{"formula": "MnMoN2", "sg": "P6_3/mmc, hexagonal", "xc": "DFT-r2SCAN", "Vzz(Mn) [×10²¹ V/m²]": -1.13, "η of the EFG at Mn": 0.07, "magnitude of the Mn quadrupole coupling constant [MHz]": 9.05, "Mn NQR frequency ν_NQR (highest line) [MHz]": 2.71, "Vzz(Mo) [×10²¹ V/m²]": -2.79, "η of the EFG at Mo": 0.10}
{"formula": "Li3Mg5PbBi3", "sg": "R3m", "xc": "r2SCAN+rVV10", "Vzz(Pb) [×10²¹ V/m²]": -0.24, "η of the EFG at Pb": 0.00}
{"formula": "Heusler HfRu2Sn", "sg": "Fm-3m, cubic", "xc": "DFT-r2SCAN", "bare plasma frequency ωpl [eV]": 0.70, "r.m.s. Fermi speed [×10⁵ m/s]": 3.12, "resistivity–mean free path product (ρλ) [×10⁻¹⁶ Ω m²]": 404}
{"formula": "Ga2MnSTe3", "sg": "P1, triclinic", "xc": "r2SCAN+rVV10", "elastic constant C24 [GPa]": 4.6, "elastic constant C25 [GPa]": 0.7, "elastic constant C26 [GPa]": 4.0, "elastic constant C34 [GPa]": 4.4, "elastic constant C35 [GPa]": -5.0, "elastic constant C36 [GPa]": 0.6}
{"formula": "K2Pb2S3", "sg": "I213", "xc": "r2SCAN+rVV10", "electron density-of-states effective mass [m_e]": 1.3, "effective density of states in the conduction band at 300 K [per cm³]": 3.6e+19, "energy separation to the next conduction band [eV]": 0.27, "effective hole mass [m_e]": 6.2, "valence band DOS mass [m_e]": 12, "NV (300 K) [per cm³]": 1.1e+21}
{"formula": "FeCu2Al7", "sg": "P4/mnc", "xc": "DFT-r2SCAN", "Vzz(Fe) [×10²¹ V/m²]": 0.60, "η of the EFG at Fe": 0.00, "Vzz(Cu) [×10²¹ V/m²]": -1.61, "η of the EFG at Cu": 0.07, "magnitude of the Cu quadrupole coupling constant [MHz]": 8.56, "Cu NQR frequency ν_NQR (highest line) [MHz]": 4.28}
{"formula": "CrGeSe3", "sg": "R-3", "xc": "r2SCAN+rVV10 shifted to the HSE06 gap", "computed absorption onset relative to the band gap [eV]": 0.36, "direct absorption onset at α = 10 μm⁻¹ [eV]": 2.31, "absorption coefficient at 589 nm from direct transitions [per μm]": 3.9, "ideal solar conversion efficiency of a 0.5 micron thick PV cell without phonon-assisted absorption [%]": 18.4}
{"formula": "InZn7", "sg": "Fm-3m, cubic", "xc": "DFT-r2SCAN", "volume [Å³/atom]": 15.8}
{"formula": "C9H16B10N2", "sg": "P-1, triclinic", "xc": "r2SCAN+rVV10", "average C Bader charge [e]": -0.24, "average H Bader charge [e]": -0.29, "average B Bader charge [e]": 0.97, "average N Bader charge [e]": -1.44}
{"formula": "LaO7U2", "sg": "P2_1/m, monoclinic", "xc": "r2SCAN+U", "electron effective mass along b [m_e]": 2.6, "electron effective mass along a [m_e]": 4.8}
{"formula": "Al12Ru", "sg": "Im-3, cubic", "case": "99Ru Mössbauer effect", "xc": "DFT-r2SCAN", "Ru isomer shift relative to Ru metal [mm/s]": -0.40, "eQV_zz(Ru) [mm/s]": 0.00}
{"formula": "SSe3Si2Y6", "sg": "C2/m, monoclinic", "xc": "DFT-r2SCAN", "DOS-weighted average of E − EF over occupied S 3p states [eV]": -5.19}
{"formula": "ZrFe4B2", "sg": "P42/mnm", "xc": "DFT-r2SCAN", "width of the hyperbolic frequency range [eV]": 0.00, "mean imaginary part of the interband dielectric function from 800 to 2500 nm": 42}
{"formula": "Pt2Te", "sg": "Cmcm, orthorhombic", "xc": "r2SCAN+rVV10", "density of states at the Fermi level [per eV per atom]": 0.64}
{"formula": "HfLiS4Sn", "sg": "Imma, orthorhombic", "case": "119Sn Mössbauer effect", "xc": "DFT-r2SCAN", "isomer shift (IS) at the Sn site relative to CaSnO3 or SnO2 [mm/s]": 2.46, "electric quadrupole splitting at the tin nucleus [mm/s]": -0.19, "Vzz(Sn) [×10²¹ V/m²]": 2.14, "η of the EFG at Sn": 0.73}
{"formula": "Pb2Se4U", "sg": "Pbam, orthorhombic", "xc": "r2SCAN+rVV10", "heat of formation [eV per atom]": -1.01}
{"formula": "AsBa4Br2S", "sg": "P2/m, monoclinic", "xc": "r2SCAN+rVV10", "computed E_gap [eV]": 0.00}
{"formula": "AuGaTi", "sg": "Cmcm, orthorhombic", "xc": "DFT-r2SCAN", "N(EF) including spin-orbit coupling [per eV per atom]": 0.37}
{"formula": "NiSnTeO6", "sg": "P-31c", "xc": "r2SCAN+U", "in-plane (ab) electron effective mass [m_e]": 0.28, "electron effective mass along [001] [m_e]": 0.26}
{"formula": "O3SbTl", "sg": "P6_322, hexagonal", "xc": "r2SCAN+rVV10", "average electron effective mass [m_e]": 1.70}
{"formula": "Ba2HOBr", "sg": "Cmme", "xc": "r2SCAN+rVV10", "computed minimum vertical gap between the valence and conduction bands [eV]": 4.05}
{"formula": "CuPd6SiSr2", "sg": "C2/m, monoclinic", "xc": "DFT-r2SCAN", "imaginary part of the dielectric constant due to interband transitions at 3 eV": 10, "imaginary part of the dielectric constant due to interband transitions at 5 eV": 4.0}
{"formula": "Ti2TaAl3", "sg": "Cmmm", "xc": "DFT-r2SCAN", "imaginary part of the dielectric constant due to interband transitions at 3 eV": 15, "imaginary part of the dielectric constant due to interband transitions at 5 eV": 8.6}
{"formula": "In3Mg2Rh", "sg": "P6_3/mmc, hexagonal", "xc": "DFT-r2SCAN", "volume-normalised absorption cross-section of a small spherical particle in water over 400–700 nm [μm²/μm³]": 13, "volume-normalised absorption cross-section of a small spherical particle in water over 700–1350 nm [μm²/μm³]": 4.8}
{"formula": "YAuZn11", "sg": "C2/m", "xc": "DFT-r2SCAN", "bare Drude plasma energy [eV]": 5.71, "smallest principal value of unscreened ħω_p [eV]": 5.01, "lowest plasmon energy [eV]": 12.17, "−ε1/ε2 at 633 nm": 0.33, "αs (opaque sample) [%]": 30, "daylight transmission at 10 nm thickness [%]": 17}
{"formula": "FeMgO6Te", "sg": "P312, trigonal", "xc": "r2SCAN+U", "highest spin moment in any atom-centred sphere [μB]": 3.36}
{"formula": "Co2Ir9Rh", "sg": "P4/mmm, tetragonal", "xc": "DFT-r2SCAN", "computed band gap with SOC [eV]": 0.00}
{"formula": "IrCu2Al4", "sg": "Cmmm", "xc": "DFT-r2SCAN", "bare plasma frequency ωpl [eV]": 5.07, "r.m.s. Fermi speed [×10⁵ m/s]": 7.75, "resistivity–mean free path product (ρλ) [×10⁻¹⁶ Ω m²]": 16.2, "ωp,min [eV]": 4.67, "ħω_p (max) [eV]": 5.50, "resistivity scaling figure of merit ρλ for the best axis [×10⁻¹⁶ Ω m²]": 13.3}
{"formula": "Hf4In3W", "sg": "P4/mmm, tetragonal", "xc": "DFT-r2SCAN", "hafnium 5d density of states at the Fermi energy per eV per hafnium atom": 0.96, "tungsten 5d density of states at the Fermi energy per eV per tungsten atom": 0.63, "indium 5s density of states at the Fermi energy per eV per indium atom": 0.042, "indium 5p density of states at the Fermi energy per eV per indium atom": 0.25}
{"formula": "Ag2Ga2Sn", "sg": "C2/m, monoclinic", "xc": "DFT-r2SCAN", "density of states at the Fermi level [per eV per atom]": 0.30}
{"formula": "BiGaIn", "sg": "P2_1/m, monoclinic", "xc": "r2SCAN+rVV10", "average In Bader charge [e]": 0.22, "average Ga Bader charge [e]": 0.01, "average Bi Bader charge [e]": -0.22}
{"formula": "B2 RuSc", "sg": "Pm-3m, cubic", "xc": "DFT-r2SCAN", "elastic constant C11 [GPa]": 267, "elastic constant C12 [GPa]": 94.4, "elastic constant C44 [GPa]": 43.2}